| Compound | Symmetry | Case | Functional | Remark | Surface formation energy [J/m²] |
|---|---|---|---|---|---|
| Ca2FeTaO6 (100) surface | P2_1/c | - | r2SCAN+U | - | 1.32 |
| CaReO4 | P21/c | (11-1) surface | DFT (r2SCAN) | - | 0.51 |
| NbW3Mo2 (013) surface | Imma | - | DFT (r2SCAN) | - | 3.44 |
| Cu2ZrO4 | I41/a | (100) surface | r2SCAN+U | - | 1.69 |
| MnFe2Sn3 (001) surface | Cmmm | - | DFT (r2SCAN) | - | 1.01 |
| holmium pyrogermanate (101) surface | P4_12_12 | - | DFT (r2SCAN) | - | 1.39 |
| hR24-tungsten triboride (11-23) surface | R-3m | - | DFT (PBEsol) | - | 3.19 |
| LiTlBa2Te3 (010) surface | Cmce | - | r2SCAN+rVV10 | - | 0.37 |
| MgRh2Ga (11-20) surface | P6_3/mmc | - | DFT (r2SCAN) | - | 1.45 |
| TlGa3Mo3O11 | P63mc | (0001) surface | DFT (r2SCAN) | may be polar | 1.17 |
| Bi4B6O15 | C2/c | (001) surface | DFT (r2SCAN) | - | 0.37 |
| Pb2Pa2O7 | Fd-3m | (411) surface | r2SCAN+rVV10 | - | 1.03 |
| BaPtBi (110) surface | F-43m | - | r2SCAN+rVV10 | - | 0.19 |
| TiTa3Si2 (10-2) surface | P2_1/m | - | DFT (r2SCAN) | - | 2.70 |
| KCu5Si3 (010) surface | Cmcm | - | DFT (PBEsol) | - | 0.97 |
| Cu4Mg4NiO9 (20-1) surface | Cm | - | DFT (r2SCAN) | - | 1.03 |